First-principles data

[ωB97M-V//ωB97X-D3(BJ)] gaseous Pt(CO)2(NH3), name: amminedicarbonylplatinum: Pt 5d share of the orbital emptied by vertical ionization = 53 %, C 2p share of the orbital emptied by vertical ionization = 11 %, O 2p share of the orbital emptied by vertical ionization = 9 %, N 2p share of the orbital emptied by vertical ionization = 9 %, Pt 6s share of the orbital emptied by vertical ionization = 8 %, C 2s share of the orbital emptied by vertical ionization = 6 %